Simulation summary

Task: estimate the HSE06 at r2SCAN's lattice result for F on N's site next to P on N's site in wurtzite GaN (P63mc) (charge +2, Cs symmetry).
Answer: average P–Ga bond length (4 bonds of the defect P, 72-site supercell, single k-point) 2.207 Å and average F–Ga bond length (4 bonds of the defect F, 72-site supercell, single k-point) 2.206 Å